PBEsol predicts that Pd5YSe [P4/mmm] (under uniaxial strain of +3% in the [001] direction, other dimensions fixed) has a reflectance at 589 nm of 54.51 %, a real part of the complex refractive index at 589 nm of 3.314, a k at 589 nm of 3.245, a real part of the complex refractive index at 193 nm of 1.472 and a k at 193 nm of 1.749.

rev-vdW-DF2 gives titanium ditelluride [Cmce] a reflectance at 589 nm of 38.10 %, a real part of the complex refractive index at 589 nm of 2.835, a k at 589 nm of 1.901, a real part of the complex refractive index at 193 nm of 1.986 and a k at 193 nm of 1.380.

r2SCAN gives Ag2AuCu5 [Amm2] a reflectance at 589 nm of 76.10 %, a real part of the complex refractive index at 589 nm of 0.925, a k at 589 nm of 3.431 and a k at 193 nm of 1.457.

r2SCAN gives Co2Ag3Ru [P3m1] a reflectance at 589 nm of 71.57 %, a real part of the complex refractive index at 589 nm of 2.040, a k at 589 nm of 4.412, a real part of the complex refractive index at 193 nm of 1.074 and a k at 193 nm of 1.756.

PBEsol predicts that YMg3Te4 [Cmmm] ((001) biaxial strain, ε = +3%) has a reflectance at 589 nm of 27.07 %, a real part of the complex refractive index at 589 nm of 3.145, a k at 589 nm of 0.263, a real part of the complex refractive index at 193 nm of 1.182 and a k at 193 nm of 2.139.

PBEsol predicts that Al2Au2Ni2TiZr [P3m1] has a reflectance at 589 nm of 52.56 %, a real part of the complex refractive index at 589 nm of 3.896, a k at 589 nm of 2.980, a real part of the complex refractive index at 193 nm of 1.531 and a k at 193 nm of 2.184.

r²SCAN+D3(BJ) predicts that HfS5 [Cmcm] (with the lattice vectors of TiS5) (remark: doubtful) has a reflectance at 589 nm of 36.37 % and a k at 589 nm of 1.780.

r²SCAN+rVV10 predicts that VTaTi2N2 [P4mm] has a reflectance at 589 nm of 53.75 %, a real part of the complex refractive index at 589 nm of 2.848, a k at 589 nm of 3.134, a real part of the complex refractive index at 193 nm of 1.688 and a k at 193 nm of 2.320.